Computed values

We ran transition-state theory on rev-vdW-DF2//r2SCAN+rVV10 on the reaction [C4H7O]* + Mo(PhEt)2 → [C4H7O]Mo(PhEt)* + PhEt (Mo(PhEt)2 = bis(ethylbenzene)molybdenum) at a full inhibitor layer of butanal (bound by butanal → C4H7O* + ½ H2; 5.9 per nm²) on bare (110) face of molybdenum (A = 1.54 nm², P = 10 Pa) (remark: not checked against measurements; a higher saddle may lie on the way; a product has no bond to the surface, and might desorb; from a constrained structure, not a true saddle; the separated products may be too high; the true top may be higher; with estimated vibrations) and found that its log10 of the net rate per site in s⁻¹, ignoring competing reactions (150 °C) is -34.8, its log10 of the net rate per site in s⁻¹, ignoring competing reactions (250 °C) is -28.6 and its log10 of the net rate per site in s⁻¹, ignoring competing reactions (350 °C) is -24.3.
We ran optB88-vdW on rev-vdW-DF2 geometries on an ordered monolayer of the thiol C12H26S (R-SH → RS* + ½ H2, R = dodecyl) on W(110) (clean surface) (surface density 4.04 molecules per nm², 2 in each cell) (remark: not checked against measurements) and found that its reaction energy per molecule (from the uncoated surface and the gas, negative if favourable) is -3.65 eV.
When titanium in an interstitial position in corundum (aluminium oxide) (using elemental reference phases for the atomic chemical potentials) is calculated with r2SCAN with HSE06 band edges (remark: a lower state may be missing; the guest may have taken a host atom's site; an unsure finite-size correction; not checked against measurements), the formation energy with Fermi level in mid gap is 4.01 eV and the most stable charge with Fermi level in mid gap is 3 e.
We ran HSE06 on fluorine in an interstitial position next to a substitutional magnesium impurity at the silicon site in α-quartz silicon dioxide (charge -2, spin 1/2, about C1 symmetry, nucleus: O with 2 Si at 1.59 to 1.69 Å, 2.34 Å from the atom with the most spin) and found that its net p spin on the atom (in its PAW sphere) is 0.045 electrons.